Simulation summary

Formula	Symmetry	Case	Theory	Result
rhombohedral Bi1 Li1 O6 Ti2	R3, No. 146	biaxially strained by +3% in the (0001) plane, cell otherwise fixed	PBE	average electron effective mass 0.95 m₀
tetragonal Ba2 O6 Sn1 Zr1	P4/mmm, No. 123	-	MACE-MPA-0 (machine-learned potential)	polycrystalline shear modulus in the Voigt-Reuss-Hill approximation 82.25 GPa; VRH Young's modulus 206.5 GPa; isotropic Poisson ratio (VRH) 0.255; longitudinal acoustic velocity (polycrystalline average) 6.251 km/s; shear sound speed (polycrystalline) 3.583 km/s; θD^el 480.0 K